Computed values

Crystal	Case	Functional	Remark	Result
antiparallel-stacked ZrSe2 bilayer in the AbC AcB configuration	under +4% biaxial strain, stacking listed bottom to top, anions in uppercase	DFT-LDA	not checked against measurements	perpendicular distance between facing atomic planes of neighbouring layers 2.936 Å; ΔV (top vacuum − bottom vacuum) 63.3 mV; ω_shear (rigid layers) 13.4 cm^-1; interlayer breathing mode frequency in the rigid-layer approximation 33.7 cm^-1; mean on-site electrostatic potential of the top layer with respect to that of the bottom layer 50.6 mV
0°-aligned WSe2/WSe2 bilayer (bottom layer AbA, top layer BcB)	under -1% biaxial strain, stacking listed bottom to top, anions in uppercase	rev-vdW-DF2	not checked against measurements; sensitive to the choice of valence shells	perpendicular distance between facing atomic planes of neighbouring layers 3.200 Å
a parallel bilayer of SnSe2 in AbC AbC stacking	sites lettered from the bottom, anions in capitals	r2SCAN+rVV10	-	perpendicular distance between facing atomic planes of neighbouring layers 3.104 Å; ω_shear (rigid layers) 16.4 cm^-1; interlayer breathing mode frequency in the rigid-layer approximation 25.8 cm^-1
antiparallel-stacked SnS2 bilayer in the AbC AcB configuration	layers pressed together at 4 GPa, registry given from bottom to top, anions as capital letters	DFT-LDA	not checked against measurements	perpendicular distance between facing atomic planes of neighbouring layers 2.400 Å; ΔV (top vacuum − bottom vacuum) 74.4 mV; ω_shear (rigid layers) 37.2 cm^-1; interlayer breathing mode frequency in the rigid-layer approximation 59.2 cm^-1; mean on-site electrostatic potential of the top layer with respect to that of the bottom layer 74.8 mV
2L α-In2Se3 (AcBbA/BcCaB, tetrahedral sides inward)	layers pressed together at 8 GPa, registry given from bottom to top, anions as capital letters	DFT-LDA	not checked against measurements; a layer's own planes slip at some shifts, so it may keep its form only by symmetry; the stacking is a saddle in r2SCAN+rVV10 once the layers' own planes may shear	perpendicular distance between facing atomic planes of neighbouring layers 2.304 Å; ΔV (top vacuum − bottom vacuum) -21.9 mV; ω_shear (rigid layers) 29.5 cm^-1; interlayer breathing mode frequency in the rigid-layer approximation 49.0 cm^-1; mean on-site electrostatic potential of the top layer with respect to that of the bottom layer -13.6 mV
2L InSe in the parallel AbbA BccB structure	layers pressed together at 4 GPa, registry given from bottom to top, anions as capital letters	r2SCAN+rVV10	not checked against measurements	perpendicular distance between facing atomic planes of neighbouring layers 2.656 Å; ΔV (top vacuum − bottom vacuum) -5.8 mV; ω_shear (rigid layers) 23.0 cm^-1; interlayer breathing mode frequency in the rigid-layer approximation 40.7 cm^-1; mean on-site electrostatic potential of the top layer with respect to that of the bottom layer -5.5 mV; bottom-to-top interlayer electron transfer Δn 0.83 ×10¹² cm⁻²
an antiparallel bilayer of WS2 in AbA BaB stacking	sites lettered from the bottom, anions in capitals	DFT-LDA	not checked against measurements	perpendicular distance between facing atomic planes of neighbouring layers 2.947 Å; ω_shear (rigid layers) 20.1 cm^-1; interlayer breathing mode frequency in the rigid-layer approximation 31.8 cm^-1
bilayer of α-In2Se3-type In2S3 (fourfold side down) in AbBcA BcCaB stacking	site order: bottom to top, uppercase = anion	rev-vdW-DF2	not checked against measurements; rough, as the gap is nearly or fully closed; a layer's own planes slip at some shifts, so it may keep its form only by symmetry; sensitive to the choice of valence shells	perpendicular distance between facing atomic planes of neighbouring layers 2.873 Å
an antiparallel bilayer of HfS2 in AbC AcB stacking	under a vertical pressure of 2 GPa, sites lettered from the bottom, anions in capitals	optB86b-vdW	not checked against measurements; sensitive to the choice of valence shells	perpendicular distance between facing atomic planes of neighbouring layers 2.805 Å
bilayer of α-In2Se3-type Ga2S3 (fourfold side up) on α-In2Se3-type Ga2S3 (fourfold side down) in AbBcA BcAaB stacking	site order: bottom to top, uppercase = anion	rev-vdW-DF2	not checked against measurements; sensitive to the choice of valence shells	perpendicular distance between facing atomic planes of neighbouring layers 3.023 Å
rhombohedrally stacked H-MoTe2 bilayer (AbA/BcB from bottom to top)	under +1% biaxial strain, stacking listed bottom to top, anions in uppercase	rev-vdW-DF2	not checked against measurements; sensitive to the choice of valence shells	perpendicular distance between facing atomic planes of neighbouring layers 3.411 Å